Calculated properties

When monoclinic Ca2AlGeP in P21/m, monoclinic is calculated with r²SCAN, the lowest optical phonon frequency at Γ (imaginary shown as negative) is 66.36 1/cm, the average lattice thermal conductivity at 300 K is 2.298 W/(m·K) and the average lattice thermal conductivity of the isotopically pure crystal at 300 K is 2.321 W/(m·K). We ran PBEsol on BaLa2Co in R3m and found that its lowest optical phonon frequency at Γ (imaginary shown as negative) is 26.54 1/cm. When SrPt2Cd3 in P6/mmm is calculated with SevenNet-l3i5 (machine-learned potential), the lowest optical phonon frequency at Γ (imaginary shown as negative) is 26.28 1/cm. When tetragonal LaMnSi in P4/nmm, tetragonal (lattice fixed to that of LaMnGe) is calculated with PBEsol, the lowest optical phonon frequency at Γ (imaginary shown as negative) is 82.68 1/cm.